{"compound": "CdZn2Te3", "space_group": "Cc", "system": "Te on the Cd site (Te_Cd), at the defect's most favorable μ limit", "method": "r²SCAN+rVV10 with HSE06 band edges", "formation energy for EF in the middle of the band gap [eV]": 1.79}